BEEF-vdW predicts that Ti2IrRh (001) [Cmcm] (t_film = 6.4 Å) has a work function of 4.57 eV.

r2SCAN predicts that C15 TaCo2 has a density of states within about 0.4 eV of the Fermi level of 1.010 states/eV per atom, a spin polarisation near the Fermi level of 4.98 % and a largest spin moment on one atom of 1.459 μB.

r2SCAN predicts that Mg substituting for Ti in ThMn12-type Be12Ti (1-in-4 replacement) has a lattice constant a of 7.355 Å, a lattice constant c of 4.155 Å, a mean distance from the doped site to its 20 nearest neighbours of 2.712 Å and a change in volume per atom of 0.939 %.

HSE06 gives S substituting for Se (site 2 of 4) in a sheet of Hf2ZrTiSe8 (1-in-16 replacement) (remark: doubtful: it includes the strain energy of another functional's geometry) a substitution energy of -0.27 eV.

PET-OMat-S (machine-learned potential) predicts that MgCdZnSe3 [Imm2] has a bulk modulus of 48 GPa.

HSE06 gives the (10-10) surface of Ni2AuCuSn4 [P-3m1] (3.5 Å film) a calculated band gap of 0.00 eV.

r2SCAN predicts that CoCuAl2 [Cmme] has a lattice constant a of 4.968 Å, a lattice constant b of 7.831 Å, a lattice constant c of 4.986 Å, a density of 6.042 g/cm³, a mean distance to the nearest neighbour of 2.478 Å and a mean distance from Co to its 14 nearest neighbours of 2.676 Å.

PET-MAD-S 1.6 (machine-learned potential) predicts that a neutral Pt-on-Mg antisite defect in MgPt2In [I4/mmm] (32-atom cell, μi = μi(pure element)) has a formation energy of 1.11 eV.

PBEsol gives PbHfO3 (11-20) [R-3] (t_film = 5.6 Å) a mean distance to the nearest neighbour of 2.044 Å, a distance between the film's outermost nuclei of 4.643 Å and a shortest distance between two atoms of 1.957 Å.

HSE06 predicts that the (100) surface of YFe4As2 [P42/mnm] (3.6 Å film) has a magnetic moment of 1.61 μB/atom.

PBEsol gives a neutral Mn-on-Zn antisite defect (site 2 of 2) in MnAuZn2 [I-4m2] (supercell of 32 atoms) a density of states within about 0.4 eV of the Fermi level of 0.473 states/eV per atom, a spin polarisation near the Fermi level of -31.28 %, a net spin moment of the cell of 32.46 μB and a largest spin moment on one atom of 3.593 μB.

r2SCAN gives the neutral Ni vacancy (next to 4 Mn, 4 Ni and 4 Pt) in Mn2FePt2Ni7 [Cmmm] (supercell of 24 atoms) a mean outward shift of the defect site's first shell of neighbours of -0.012 Å and a largest shift of a host atom of 0.078 Å.